DFT-LDA run on Ba2 F2 Ga1 O4 Sc1 [I4/mmm], -1% (110) biaxial strain finished: ΔE vs. the undeformed cell = 2.313 meV atom⁻¹, average in-plane normal stress (+ tensile, − compressive) = -2.643 GPa
PET-OMat-S (machine-learned potential) run on MgZn2O3 [P3m1], +1.5% biaxial strain in the (0001) plane finished: ΔE vs. the undeformed cell = 3.484 meV atom⁻¹, average in-plane normal stress (+ tensile, − compressive) = 2.932 GPa
PET-OMat-S (machine-learned potential) run on ordered Zr0.5Ti0.5Ge [Amm2], +1.5% [100] uniaxial strain finished: ΔE vs. the undeformed cell = 1.583 meV atom⁻¹, axial stress under uniaxial loading (tensile positive) = 1.791 GPa
PET-OMat-S (machine-learned potential) run on Fe7 Ni1 [C2/m], +2% (001) biaxial strain finished: ΔE vs. the undeformed cell = 8.937 meV atom⁻¹, average in-plane normal stress (+ tensile, − compressive) = 6.081 GPa
non-SCC DFTB (tight binding) run on silica [C2/c], +1.5% [001] uniaxial strain finished: ΔE vs. the undeformed cell = 0.368 meV atom⁻¹, axial stress under uniaxial loading (tensile positive) = 0.570 GPa
DFT-LDA run on orthorhombic perovskite sodium tantalate [Pnma], +2% [001] uniaxial strain finished: ΔE vs. the undeformed cell = 3.058 meV atom⁻¹, axial stress under uniaxial loading (tensile positive) = 4.348 GPa
r²SCAN+D3(BJ)-ATM run on BaZnOS [Cmcm], -2% uniaxial strain along [100] finished: ΔE vs. the undeformed cell = 2.639 meV atom⁻¹, axial stress under uniaxial loading (tensile positive) = -2.197 GPa
PET-OMAD-S+D3(BJ) (machine-learned potential) run on ordered WS0.25Se1.75 [Pm], +0.5% (001) biaxial strain finished: ΔE vs. the undeformed cell = 0.739 meV atom⁻¹, average in-plane normal stress (+ tensile, − compressive) = 1.280 GPa
PBE+D3(BJ) run on aluminum nitride, +1.5% (0001) biaxial strain finished: ΔE vs. the undeformed cell = 6.430 meV atom⁻¹, average in-plane normal stress (+ tensile, − compressive) = 6.446 GPa
PET-OMAD-S (machine-learned potential) run on Co1 Ir1 Si2 [P21], +2.4% [001] uniaxial strain finished: ΔE vs. the undeformed cell = 2.771 meV atom⁻¹, axial stress under uniaxial loading (tensile positive) = 2.926 GPa
PET-OMat-S (machine-learned potential) run on Ag3 Au1 [Pmmn], +1.2% [010] uniaxial strain finished: ΔE vs. the undeformed cell = 0.749 meV atom⁻¹, axial stress under uniaxial loading (tensile positive) = 1.124 GPa
r2SCAN meta-GGA run on calcite-type aluminum orthoborate, +3% (0001) biaxial strain finished: ΔE vs. the undeformed cell = 26.62 meV atom⁻¹, average in-plane normal stress (+ tensile, − compressive) = 17.09 GPa
PET-OMat-S (machine-learned potential) run on Fe1 Mn1 Ni1 Pt1 [Pmmm], +3% [100] uniaxial strain finished: ΔE vs. the undeformed cell = 3.436 meV atom⁻¹, axial stress under uniaxial loading (tensile positive) = 2.763 GPa
rigid-ion Morse (force field) run on ordered Ge0.5Si0.5O2 [P-421m], -1.2% (001) biaxial strain finished: ΔE vs. the undeformed cell = 3.857 meV atom⁻¹, average in-plane normal stress (+ tensile, − compressive) = -5.958 GPa
r2SCAN meta-GGA run on Ba1 Cd1 Sb2 [I4/mmm], -1.5% (001) biaxial strain finished: ΔE vs. the undeformed cell = 4.385 meV atom⁻¹, average in-plane normal stress (+ tensile, − compressive) = -1.427 GPa
PET-MAD-S 1.6 (machine-learned potential) run on Cu3Au-type PaIr3, +2.4% (001) biaxial strain, out-of-plane dimension fixed finished: ΔE vs. the undeformed cell = 35.44 meV atom⁻¹, average in-plane normal stress (+ tensile, − compressive) = 13.24 GPa